Computed values

| Crystal | Space group | System | Theory | Remark | Formation energy for E_F in the middle of the band gap [eV] | Most stable charge state with the Fermi level at midgap [e] |
|---|---|---|---|---|---|---|
| PZT 50/50 | R3m, no. 160 | W atom occupying a Ti lattice site, with the pure elements as reservoirs | r2SCAN with HSE06 band edges | not checked against measurements | 2.12 | 2 |